Calculated properties

## amorphous InGaO_x (In/Ga = 1/2), In atom (bonded to 6 O; 3.19 Å from the defect) at interstitial H (charge +1; as a hydroxyl; nearest metals Ga at 2.5 Å, In at 2.9 Å, In at 2.9 Å, Ga at 3.0 Å and Ga at 3.2 Å)
r²SCAN results
remark: such values missed their lab check, which had only other elements; a learned potential made the glass; the structure isn't a minimum in HSE06; the sign means little, as η is near 1
C_Q (e²qQ/h) of ¹¹⁵In: 188 MHz
η (EFG): 0.93

## O interstitial in amorphous In-Ga-O (In:Ga = 1:5), at a site where it rests at charge 0 as a peroxide ion, with O bonded to Ga at 1.86 Å, Ga at 2.35 Å, and O bonded to Ga at 2.04 Å, Ga at 2.19 Å, In at 2.32 Å
r²SCAN results
remark: a learned potential made the glass; not checked against measurements, and a related check on crystals missed; a single hole may be bound too weakly; one site in one model; includes a lasting rearrangement of the glass
(-/0) charge transition level below the CBM: 0.90 eV
(2-/-) charge transition level below the CBM: 1.41 eV
(-/0) charge transition level above the VBM: 1.25 eV
(2-/-) charge transition level above the VBM: 0.74 eV

## o-Hf₀.₅Zr₀.₅O₂(100)/a-SiO₂ heterostructure, O atom (bonded to 1 H at 0.98 Å, 1 Si at 1.67 Å and 1 Hf at 2.35 Å; bonded to the added H; 0.5 Å into the amorphous SiO2 from the interface) at an O vacancy with added 2 H (charge +4; 0.7 Å into the amorphous SiO2 from the interface) in a stack
r2SCAN ΔSCF on HSE06 geometries results
remark: atoms' shifts narrowly missed their lab check; one small model of the interface; the alloy is an ordered stand-in; the passivant doesn't stay bonded at the defect; includes this model's interface dipole
O 1s BE shift with respect to the mean line of pristine o-Hf₀.₅Zr₀.₅O₂: 3.70 eV

## MoS₂, recoil event initiated on the molybdenum sublattice, 2H, bonded to 6 S, 150-atom periodic cell, 0 K, lattice optimised with r2SCAN+rVV10, four-index PKA direction [0.69 0.31 -1 -0.51], 31° from the closest bond, path 1.2 Å from the S atom lying 2.1 Å ahead
r2SCAN molecular dynamics results
highest kinetic energy reached by any atom except the primary knock-on atom after a recoil of 24.8 eV: 6.7 eV

## TaN (P-6m2), Rh migration by the vacancy mechanism, on N's site, paired with a vacancy of N
r²SCAN results
rhodium Bader net charge in the minimum-energy state: -1.56 e
magnetic moment of Rh in the lowest-energy state: 0 μB
defect relaxation volume in the ground state: 15.5 Å3
shortest Rh–N interatomic distance in the most stable configuration: 2.27 Å
shortest Rh–Ta interatomic distance in the most stable configuration: 2.27 Å

## zincblende SiGe, (Vac(Ge)–C(Si)) defect complex, alloy with ordered site occupancy, spin-only moment 1 μ_B at charge state -1, 0 μ_B at charge state -2
HSE06 results
remark: the same atoms are lower as another defect; such energies were too low in their lab check
vertical emission energy for recombination of a conduction band electron with the defect in charge state -1: 0.10 eV
E_opt (vertical), electron photoionization to the conduction band from charge -2: 0.41 eV
vertical emission energy for radiative capture of a hole by the defect in charge state -2: 0.68 eV
vertical optical transition energy for hole ionization at q = -1: 0.99 eV

## ZrHfO₄ (Pc), (Ti(Hf)–Mg(Hf)) defect complex, polar orthorhombic phase, Hf and Zr in alternate (001) planes, charge -1, spin 1/2, about C1 symmetry, nucleus: Mg with 6 O at 2.08 to 2.34 Å, part of the defect, 2.1 Å from the atom with the most spin
r2SCAN on HSE06 geometries results
remark: this charge is never the stable one; the isotropic part lacks core polarization
²⁵Mg Fermi contact term a_iso: 2.79 MHz
axial component b of the ²⁵Mg hyperfine tensor (A∥ = A_iso + 2b): -0.19 MHz

## adsorbate-free Re(0001) surface, ordered monolayer of the amine C6H7N (R-NH2 → RNH2*, R = phenyl), coverage 4.36 molecules nm⁻², 2 per surface cell
optB88-vdW on rev-vdW-DF2 geometries results
remark: not checked against measurements; not every molecule is bonded to the surface
SAM formation energy per molecule vs the unfunctionalized surface and gas-phase precursor (negative if exothermic): -1.25 eV

## α-cristobalite SiO2(101) with 4.9 single silanols per nm², band of the O-H stretch of OH bonded to Si (one mode per cell) at the reacting site before the step O-SiMe3* + Si2Cl6 → O-Si(SiCl3)Cl2* + SiMe3Cl (earlier: SiMe3(NMe2) binds at O-H and loses NMe2 as HNMe2; SiCl3 = trichlorosilyl), 1.6 nm² cell
PBEsol results
d_avg of the bonds involved in the stretching mode: 0.975 Å

## individual Sb atom on the (0001) surface of Co
transition-state theory on r2SCAN+rVV10 results
remark: this method missed its lab check on barriers; the program warned about an electronic state; the prefactor is assumed, and may be tenfold off; only a scale, as the barrier is under 3 kT
rate constant k_hop(25 °C) per path, easiest direction: 5.3e+11 s⁻¹
rate constant k_hop(100 °C) per path, easiest direction: 1.1e+12 s⁻¹
rate constant k_hop(250 °C) per path, easiest direction: 2.7e+12 s⁻¹
rate constant k_hop(400 °C) per path, easiest direction: 4.7e+12 s⁻¹

## OH/H-terminated Ge(100)-(2×1) (one of each per dimer, all OH on the same side of the dimer row), O atom (bonded to 2 Ge of the surface) of reacted O3 (split into O (on Ge) and O2 (on Ge)), adsorption density 0.78 nm⁻²
HSE06 ΔSCF on r2SCAN+rVV10 geometries results
remark: other products may be lower
O 1s binding energy (referenced to the vacuum level of the adsorbate-free surface, calibrated to one measured line): 535.02 eV

## aqueous cleavage of the Si-N bond of Si(SiH3)3-NHSiH3 (a cluster model of silicon-rich nitride) by water, associative pathway in pure water, 3 extra explicit H2O
ωB97M-V/C-PCM//B3LYP-D4 results
remark: this method missed its lab check; in ωB97M-V/SMD it lies below a neighboring minimum, so is no barrier from that side
Gibbs energy change at 25 °C on going from the separated reactants to transition state 1 (Si-O formation accompanied by 2 H transfers): 111.4 kJ/mol
ΔG‡ of the second TS (Si–N scission with H transfer, 25 °C) measured from the separated reactants: 104.8 kJ/mol

## cubic diamond (C), point defect Zr(C), most stable configuration of each charge state
HSE06 results
lowest principal value of the force dipole tensor at defect charge q = +1, Fermi level at the top of the valence band (positive when it dilates the crystal): 26.2 eV
elastic dipole P_mid (intermediate eigenvalue, positive for outward expansion of the crystal), charge +1, EF = VBM: 48.2 eV
maximum principal elastic dipole, charge +1, EF − E_VBM = 0 (positive for expansion): 62.9 eV

## h-BN (P6₃/mmc), (B(N)–Al(B)) defect complex, at the measured lattice, charge +3, spin 1/2, about Cs symmetry, nucleus: B with 3 N at 1.43 to 1.55 Å, 2.47 Å from the atom with the most spin
HSE06 results
CQ(¹¹B): 3.57 MHz
quadrupole asymmetry parameter: 0.61
Voronoi atomic spin population ρ: 0.027 electrons
l = 0 projected spin population in the atom's PAW sphere: 0.002 electrons
l = 1 component of the spin population in the atom's PAW sphere: 0.005 electrons

## the reaction Rh(CH2CHCH2)(CO)2* + H* → Rh(CO)2* + CH3CHCH2* on Rh(100)
r2SCAN+rVV10//rev-vdW-DF2 results
remark: this method puts whole depositions too far uphill
reaction energy E_rxn, non-interacting separate adsorbates: 0.16 eV

## bare Mo(110) slab, N atom (in C8H20N2Si; bonded to 2 C and Si, and to Mo of the surface) of reacted SiH2(NEt2)2 (split into C8H21N2Si (on Mo) and H (on Mo)), adsorption density 0.65 nm⁻²
r2SCAN on r2SCAN+rVV10 geometries results
remark: other products may be lower
atoms-in-molecules (AIM) charge on N in the ground state: -1.44 e
N Bader charge (core-hole state, incl. hole charge): -1.31 e
change in adsorbate Bader electron population from the ground state to the core-hole state (overestimates electron transfer): 0.73

## Ag at the Σ7 symmetric tilt GB with (321) boundary plane and [1̄11] rotation axis in fcc Ir, solute on the Ir site 1.4 Å away from the interface plane, boundary area of 0.83 nm² per solute atom
r²SCAN results
remark: this method missed its lab check
segregation energy relative to a substitutional site in bulk Ir (negative = favorable segregation): -0.41 eV

## gas-phase dissociative electron attachment e⁻ + BMe2(OtBu) → BMe(OtBu)⁻ + CH3
CCSD(T)//ωB97X-D3(BJ) results
remark: not checked against measurements
minimum energy thermochemically required for the reaction at 0 K: 4.04 eV

## N-vacancy defect near the interface between Si₃N₄ and Si(111), z = 5.4 Å into a-Si₃N₄ (z = 0 at interface 1), bonding neighbors: 3 Si
HISS results
remark: one site in one model; one charge is only metastable; the same calculation in HSE06 missed its lab check
+1/0 trap level above the silicon valence band edge: 1.45 eV

## bond-breaking step Si(CH₃)(CHCH₂)* → SiCH₃* + CH₂CH* on the Al/Cu-terminated (101) slab of θ-CuAl₂
RPBE//rev-vdW-DF2 results
remark: not checked against measurements; the surface itself rearranges
reaction energy E_rxn, non-interacting separate adsorbates: -0.32 eV

## amorphous 1:1:2 indium-gallium-zinc oxide, O atom (neighbours Zn at 1.88 Å (which has 3 O), Zn at 1.88 Å (3 O), Zn at 1.99 Å (3 O), In at 2.28 Å (5 O); 2.93 Å from the defect) at an O vacancy holding one H (charge +1; as H on metal; the missing O was bonded to 1 Ga and 2 Zn; nearest metals Ga at 1.9 Å, Zn at 1.9 Å, Zn at 2.5 Å, Ga at 3.3 Å and Zn at 3.4 Å)
r2SCAN ΔSCF results
remark: not checked against measurements; a learned potential made the glass; without the cell's charged background, about 0.2 eV higher per unit of positive charge
O 1s XPS binding energy shift vs. the mean over O atoms in the defect-free film: 0.74 eV

## LiF(100) facet, ligand transfer F* + In(CH3)3 → CH3* + InF(CH3)2, which hands CH3 to a top Li atom (originally bonded to 5 F), surface area of 1.18 nm² per cell
rev-vdW-DF2//r2SCAN+rVV10 results
remark: r2SCAN+rVV10 missed its lab check on barriers; no saddle was found; the ligand ends on another atom
Ea from the adsorbed state: 2.80 eV

## transition state for diffusion of C into the Al-terminated γ-TiAl(110) surface, indices of the four-atom cell, 1.5 C atoms/nm², between its most stable site up to 2.15 Å deep and that 2.15 to 5 Å deep
rev-vdW-DF2 results
remark: a whole plane shifted sideways, so it may depend on the slab's size
maximum host-atom displacement: 0.60 Å
lattice distortion energy of the host: 1.65 eV

## amorphous In-Ga-Zn oxide (In:Ga:Zn = 10:1:1), O atom (bonded to 3 In; 2.20 Å from the defect) at an O vacancy (charge +2; the missing O was bonded to 3 In and 1 Zn; nearest metals In at 2.0 Å, Zn at 2.2 Å, In at 2.2 Å, In at 2.9 Å and Zn at 3.1 Å)
LAK on r2SCAN geometries results
remark: such values missed their lab check; a learned potential made the glass; includes a lasting rearrangement of the glass
¹⁷O quadrupolar coupling constant C_Q: 5.13 MHz